Compound, Case, Method, Remark, Result
gas-phase dissociative ionization e⁻ + VCl3(NMe2) → VCl3 + NMe2⁺ + 2 e⁻, -, ωB97M-V//ωB97X-D3(BJ), "not checked against measurements; a ground state's spin is unsure; the ion is taken intact, though it has a lower isomer", thermochemical threshold at 0 K 11.36 eV
"WN/o-Hf0.5Zr0.5O2/WN stack in short circuit ((111)-oriented Pca2_1 film, W-terminated (0001) electrodes)", "t_FE = 6 cation layers, ordered alloy, WN (NiAs type) strained to match the FE, single domain, abrupt electrode/FE interfaces, P = 0 for cubic fluorite", TASK on r2SCAN+rVV10 geometries, the same calculation in HSE06 missed its lab check, Φ_n (P pointing away from the interface) 1.69 eV; Schottky barrier for electrons Φ_Bn (P toward the contact) 2.36 eV; hole barrier height for polarization directed away from the interface 3.61 eV; Schottky barrier for holes Φ_Bp (P toward the contact) 2.94 eV
amorphous In-Ga oxide (In:Ga = 1:1), "In atom (bonded to 5 O; to 4 O without the defect; 3.31 Å from the defect) at an O vacancy (charge +2; the missing O was bonded to 3 In and 1 Ga; nearest metals Ga at 2.0 Å, In at 2.3 Å, In at 2.5 Å, In at 2.7 Å and In at 3.3 Å)", HSE06 on r2SCAN geometries, "such values missed their lab check, which had only other elements; a learned potential made the glass", C_Q (e²qQ/h) of ¹¹⁵In 273 MHz
"slab model of the orthorhombic Pca21 ZrO2 (001) surface (free-standing, 4 cation layers)", "polar c axis, 1 O²⁻ moved from the negative face to the positive face per 1×2 surface supercell of 53 Å²", LDA on r2SCAN+rVV10 geometries, not checked against measurements; it may have no barrier to the lower form; only metastable, surface energy σ (mean of both faces) 1.99 J m⁻²; energy measured from that of the bulk P21/c monoclinic structure 867.2 meV per cation; vacuum level offset ΔE_vac (positive polar face minus negative polar face) -0.81 eV